Simulation summary

Q: What does PET-OMat-S (machine-learned potential) give for cubic HfV3 in Fm-3m (remark: doubtful: the cell and its end members may not have kept one structure)?
A: The enthalpy of mixing ΔH_mix with respect to pure Im-3m vanadium and Im-3m hafnium is 144.5 meV atom⁻¹.

Task: estimate the r²SCAN result for monoclinic Sr2TaN3 (001) in C2/c (12.5-Å-thick slab).
Answer: E_vac − E_CBM 1.91 eV

Task: estimate the GGA-PBEsol result for MoMnGaN in P-3m1.
Answer: lattice parameter a 2.835 Å and cell length c 13.20 Å

Q: What does r²SCAN give for the neutral Au self-interstitial (Au_i) in trigonal AuCu5Sn3Bi3 in P3m1 (cell size N_atoms = 36)?
A: The largest displacement of a host atom is 2.690 Å.

Task: estimate the MVS result for orthorhombic Hf2N in Pnnm.
Answer: density of states N(E) averaged over approximately EF ± 0.2 eV 0.357 states/eV per atom

Q: What does MS-PBEl give for a neutral Sc-on-Hf antisite defect (Sc_Hf) (site 1 of 2) in monoclinic ScHf3Te8 in C2/m (24-atom supercell, referenced to the pure elements) (remark: doubtful: it includes the strain energy of another functional's geometry)?
A: The formation energy E_f is -0.35 eV.

Task: estimate the r2SCAN+rVV10 result for an atomically thin sheet of monoclinic MnSn2O2Cl2 in C2/m (N = 2 layers) (remark: not the ground state).
Answer: E_vac − E_CBM 3.48 eV

Task: estimate the r2SCAN+rVV10 result for orthorhombic CdPtSi in Pnma.
Answer: density of states N(E) averaged over approximately EF ± 0.4 eV 0.291 states/eV per atom

Task: estimate the TM result for a neutral S vacancy (V_S) (site 3 of 3) in orthorhombic MgPb4S5 in Immm (30-atom supercell, referenced to the pure elements) (remark: doubtful: it includes the strain energy of another functional's geometry).
Answer: formation energy E_f 2.21 eV

Task: estimate the SCAN result for cubic Ti4FeRu3Al8 in P-43m.
Answer: CBM effective mass 0.46 mₑ

Task: estimate the GGA-PBEsol result for a neutral Ti vacancy (14-fold site) in Ti5Ge2Si in Fmmm (32-atom cell, from the pure elements).
Answer: formation energy E_f 2.59 eV

Task: estimate the GGA-PBEsol result for the (11-20) surface of Ba2AuSi in R3m (4.4 Å film).
Answer: electron work function 2.56 eV

Q: What does HSE give for Ga10AlInSb8As4 in P1 (remark: doubtful: it includes the strain energy of another functional's geometry)?
A: The enthalpy of mixing ΔH_mix from the Cm end members Ga5AlSb4As2 and Ga5InSb4As2 is -0.279 meV atom⁻¹.

Task: estimate the PBEsol+D3 result for orthorhombic CsBr3 (010) in Pnma (16.4-Å-thick slab).
Answer: E_vac − E_CBM 3.86 eV

Q: What does GGA-PBEsol give for a neutral In vacancy (V_In) (site 2 of 2) in trigonal ordered In0.5Al0.5P0.75As0.25 in P3m1 (cell size N_atoms = 32)?
A: The largest atomic spin magnetic moment is 0.327 μ_B.

Task: estimate the r²SCAN result for monoclinic ordered Mg0.5Zn1.5AgF5 in Cm.
Answer: formation energy from the elements -2.43 eV/atom